## Tl₅ScO₄ (#11)
r²SCAN+rVV10 results
formation energy: -1.45 eV per atom

## TlAuCl₄ (#15)
r²SCAN+rVV10 results
formation energy: -0.79 eV per atom

## UB (#12)
DFT (r2SCAN) results
formation energy: -0.38 eV per atom

## Li₂AlMoO₄ (#7)
r²SCAN+U results
formation energy: -2.49 eV per atom

## Li₃Mg (#225)
DFT (PBE) results
formation energy: -0.03 eV per atom

## Ca₃Cr₂O₆ (#12)
r²SCAN+U results
formation energy: -2.81 eV per atom

## ZrCoSi2 (Cmcm)
DFT (PBE) results
formation energy: -0.73 eV per atom

## SrSnN₂ (#33)
DFT (r2SCAN) results
formation energy: -0.48 eV per atom

## MnPdPt₂ (#123)
r²SCAN+rVV10 results
formation energy: -0.46 eV per atom

## CdSnSCl₂ (#63)
r²SCAN+rVV10 results
formation energy: -1.07 eV per atom

## alpha-NbPd₃
DFT (PBE) results
formation energy: -0.44 eV per atom

## LiH5TeO6 (P1)
DFT (r2SCAN) results
formation energy: -1.18 eV per atom